PBEsol gives HfWGe₂Si₂ (C2) a formation energy of -0.32 eV per atom. SevenNet-l3i5 (machine-learned potential) predicts that Cs₂NaAlCl₆ (Fm3̄m) has a volume of 28.6 Å³ per atom. PBE predicts that AuAgNi₂In₂ (P6̄m2) (remark: doubtful) has a density of states within about 0.2 eV of the Fermi level of 0.533 states/eV per atom. PET-OMat-S (machine-learned potential) predicts that Li2TaPO6 (R3) has a volume of 9.1 Å³ per atom. HSE06@PBE predicts that ordered Al₀.₂₅In₀.₇₅As (Cm) has a calculated smallest direct gap of 0.770 eV. r2SCAN predicts that zinc-blende AlP (F4̄3m) (ε_biax = +0.8% in the (001) plane) (remark: without LO-TO splitting) has a highest zone-center phonon of 437 cm⁻¹. When unstrained AlP (F-43m) is measured, the zone-centre TO phonon is 440.3 cm⁻¹. r2SCAN predicts that In5P3As2 (Cm) (-2.4% uniaxial strain along [010]) has a lattice constant a of 14.07 Å, a lattice constant b of 4.133 Å, a lattice constant c of 10.41 Å, a density of 5.119 g/cm³, a mean distance to the nearest neighbour of 2.566 Å and a shortest distance from As to its first shell of neighbours of 2.612 Å. HSE06@PBE predicts that Cs₂ZrBr₃I₃ (R3m) (ε_biax = +2% in the (0001) plane) has a calculated smallest direct gap of 3.374 eV. PW91 predicts that HfZrCN (P3m1) has a calculated band gap of 0.00 eV. r2SCAN+D3(BJ)-ATM predicts that MgIn2HfO6 (P-3m1) (+0.75% uniaxial strain along [11-20]) has a calculated smallest direct gap of 1.938 eV. PBEsol gives ordered CdS₀.₇₅Se₀.₂₅ (Pm) a lowest optical phonon at the zone centre (negative if imaginary) of 37.73 cm⁻¹. PBE predicts that Co3NiSi8 (R-3m) (-3% uniaxial strain along [1-100]) has a density of states within about 0.4 eV of the Fermi level of 0.273 states/eV per atom, an energy relative to the unstrained cell of 7.405 meV/atom and a uniaxial stress, positive in tension of -6.124 GPa. PBE gives SrPbTi₂O₆ (I4̄2m) a formation energy of -2.73 eV per atom. LDA predicts that hcp Ru (P6₃/mmc) has a density of states within about 0.2 eV of the Fermi level of 0.771 states/eV per atom. PBE gives MnMoGe₂ (P2₁) (ε_biax = +1% in the (001) plane) a density of states within about 0.2 eV of the Fermi level of 0.575 states/eV per atom, a spin polarisation near the Fermi level of 1.38 %, a largest spin moment on one atom of 2.692 μB, an energy relative to the unstrained cell of 2.431 meV/atom and a mean in-plane stress, positive in tension of 2.740 GPa. PW91 gives IrCo (R3̄m) (remark: not the ground state) a magnetic moment of 0.75 μB per atom.